DFT results

Q: What does r²SCAN+rVV10 give for amorphous HfO2, initial OH coverage 6.7 nm⁻², adsorbed HCl amount 1.7 nm⁻² (1.20 nm² surface cell) (remark: one patch of a glass that a learned potential made)?
A: The mean Bader charge before modification of surface Hf bonded to 1 Cl of the added atoms is 2.71 e, the mean net atomic charge (Bader) after modification, surface Hf with 1 added Cl neighbours is 2.70 e, the mean Hf–O back-bond length before modification, for back bonds that stay intact, surface Hf bonded to 1 of the added Cl is 2.144 angstrom and the average backbond length to O after the modification for surface Hf bound to 1 of the added Cl (intact backbonds only) is 2.159 angstrom.

Q: What does r²SCAN+rVV10 give for a β-Si3N4(0001) slab first terminated by 6.0 F and 6.0 NH per nm², now with 3 additional F in place of each of 2.0 N per nm² (1.50 nm² surface cell) (remark: a rebuilt layer, which a real surface needn't reach)?
A: The mean Bader charge before modification of surface Si bonded to 1 F of the added atoms is 3.22 e, the mean net atomic charge (Bader) after modification, surface Si with 1 added F neighbours is 3.26 e, the mean Si–N back-bond length before modification, for back bonds that stay intact, surface Si bonded to 1 of the added F is 1.737 angstrom and the average backbond length to N after the modification for surface Si bound to 1 of the added F (intact backbonds only) is 1.719 angstrom.

Task: estimate the r²SCAN+rVV10 result for Br-adsorbed Cu(110) (θ = 5.6 Br/nm², initially adsorbate-free surface) (0.72 nm² surface cell).
Answer: mean Bader charge before modification of surface Cu bonded to 1 Br of the added atoms 0.00 e, mean net atomic charge (Bader) after modification, surface Cu with 1 added Br neighbours 0.19 e, pre-modification average Cu–Cu back-bond distance (bonds that remain unbroken) at surface Cu sites that bind 1 added Br 2.474 angstrom and avg. Cu-Cu back bond length, modified surface, intact bonds, surface Cu with 1 added Br 2.503 angstrom

Task: estimate the r²SCAN+rVV10 result for a rearranged form of fluorinated β-Ga2O3(010), with terminal F and bridging F, after replacing 1.5 O per nm² by 2 F each (1.37 nm² surface cell).
Answer: mean Bader charge before modification of surface Ga bonded to 1 F of the added atoms 2.05 e, mean net atomic charge (Bader) after modification, surface Ga with 1 added F neighbours 2.10 e, mean bond length before surface modification of the Ga–F and Ga–O backbonds that stay unbroken (surface Ga that binds 1 of the added F atoms) 1.957 angstrom and average bond length d_avg of unbroken back bonds to F and O (modified surface, surface Ga bonded to 1 added F) 1.958 angstrom